DFT results

According to HSE06+rVV10 on r²SCAN+rVV10 geometries, single In atom on freestanding graphene containing a C monovacancy at 4% biaxial tension (remark: the same calculation in r2SCAN+rVV10 missed its lab check) has an adsorption energy at the most stable site, relative to the isolated atom (positive = bound) of 3.17 eV, an energy at the top of the pass-through barrier, relative to the atom far from the sheet of -2.40 eV, a lowest-energy-site energy with respect to an adatom on the pristine monolayer of -1.87 eV and a saddle-point energy for permeation through the sheet, relative to an adatom on the pristine sheet of -1.10 eV.
At the DFT-r2SCAN level, Rh₂Si [Pnma, orthorhombic] (structure type Co₂Si, cell edges c > a > b) shows a Bader net atomic charge on Rh with 4 Si and 8 Rh nearest neighbours of -0.66 e, a Si Bader charge in its SiRh_9 coordination unit of 1.05 e and a Bader net atomic charge on Rh with 5 Si and 8 Rh nearest neighbours of -0.39 e.
According to HSE06 ΔSCF, a Si atom (bonded to 3 O at 1.59 Å and 1 H at 1.64 Å; bonded to the added H; 5.7 Å into the amorphous SiO2 from the interface) at an O vacancy with added H (charge +1; 5.7 Å into the amorphous SiO2 from the interface) in a stack of a-SiO₂/a-InGaZnO₄ stack (model 2) (remark: atoms' shifts narrowly missed their lab check; one small model of the interface; the frozen core made Si's shifts 12% too large in test molecules) has a Si 2p chemical shift relative to the same atom in the absence of the defect of 1.57 eV.
According to BEEF-vdW on rev-vdW-DF2 geometries, an ordered monolayer of the amine C18H39N (R-NH2 → RNH2*, R = octadecyl) on bare W₂N(001) crystallizing in the tetragonal β-Mo₂N type (coverage 5.46 molecules nm⁻², 1 per surface cell) (remark: not checked against measurements; the uncoated surface has a lower, rebuilt form) has a reaction energy per molecule relative to the uncoated surface and gas-phase molecules (negative = favorable) of -1.83 eV.
According to LDA on PBEsol geometries, Mo randomly substituted for Ir in iridium (Ir) [Fm-3m, cubic] (concentration of 12.0 per 100 host sites) has a N(E_F) of 0.83 states/(eV atom).
At the DD-PBE0 level, an O vacancy holding one H in amorphous In-W oxide (In:W = 5:1) (mean over sites) (remark: a learned potential made the glass; not checked against measurements) shows a ΔE_r per H, empty vacancy (charge 0) + H₂(g) → filled vacancy (charge +1), Fermi level at the conduction-band minimum, negative = exothermic of 0.00 eV.
According to DFT-PBEsol, the band of the symmetric N-H stretch of weakly hydrogen-bonded NH2 bonded to Si (2 modes per cell) at the reacting site after the step N-H* + Mo(NtBu)2(NMe2)2 → N-Mo(NtBu)2(NMe2)* + HNMe2 on β-Si₃N₄(0001) with 6.0 NH₂/nm² and 6.0 NH/nm² (cell area 1.5 nm²) (remark: not checked against measurements; the product may have lower forms; rough, from few k-points) has an I_IR per cell (in-plane, x + y) of 26 km/mol.
According to HSE06 on r²SCAN geometries, a Zn atom (bonded to 4 O; 1.91 Å from the defect) at an O vacancy (charge 0; the missing O was bonded to 1 In and 3 Zn; nearest metals Zn at 1.9 Å, In at 2.2 Å, Zn at 2.3 Å, Zn at 2.3 Å and In at 3.3 Å) in amorphous In-Zn-O with In:Zn = 2:1 (remark: such values missed their lab check; a learned potential made the glass; includes a lasting rearrangement of the glass) has a QCC C_Q for Zn-67 of 20.2 MHz.
At the r²SCAN ΔSCF on r²SCAN+rVV10 geometries level, a surface Si atom (bonded to Cl and 2 Si, and to O of the adsorbate; 1.8 Å below the adsorbate-free surface's top heavy atom) beside reacted H2O2 (split into H2O (with no bond to the surface) and O (on Si)) on chlorine-passivated Si(111) surface with one Cl per outermost Si atom (coverage 0.87 × 10¹⁴ cm⁻²) (remark: other products may be lower) shows a BE(Si 2p3/2) relative to E_vac of the surface prior to adsorption (single-line experimental calibration) of 106.48 eV, a Si 2p3/2 core-level shift with respect to the substrate line of 1.41 eV, a Si 2p3/2 XPS shift due to initial-state effects, measured from the substrate's own peak of 0.78 eV and a final-state component of the Si 2p3/2 CLS (referenced to the substrate line) of 0.63 eV.
According to ωB97X-D3(BJ), gaseous Ni(HCOO)(NO) (remark: spin-contaminated) has an electric dipole magnitude of 0.76 D.
According to B3LYP-D4/C-PCM with no outer waters, aqueous [Cd(C2H4NO2)(OH)(H2O)4] (octahedral, singlet, ligand bound by 1 amine N; ligand, in any protonation state: glycinate) has a Cd–N_amine bond distance of 2.294 Å, a Cd–OH distance of 2.141 Å, a shortest Cd–O(aqua) bond length of 2.455 Å and a longest Cd–O(aqua) distance of 2.495 Å.
At the DFT-r2SCAN level, C11b MoSi₂ with Ti substituted on Si sites at the (114)[1-10] symmetric tilt grain boundary (segregation site: most open Si, boundary area per solute atom = 0.81 nm²) (remark: not checked against measurements) shows a segregation energy E_seg (zero: solute substituting in bulk MoSi₂, negative: bound) of -1.49 eV.